* monoclinic hafnium oxide, In_{Hf} defect, net spin moment: 1 μB for charge 0, 0 μB for charge -1: HSE06 hybrid DFT (remark: the same atoms are lower as another defect; such values missed their lab check) ħω_eff, charge state q = 0, along the 0/-1 configuration coordinate 28 meV, energy released on relaxing charge state -1 from the equilibrium geometry of charge state 0 to its own 1.49 eV, Huang–Rhys factor S for relaxation in charge state -1 from the geometry of charge state 0 41, ħω_eff, charge state q = -1, along the 0/-1 configuration coordinate 32 meV, 0 K emission peak width (FWHM) for capture of a CBM electron by the 0 charge state 0.62 eV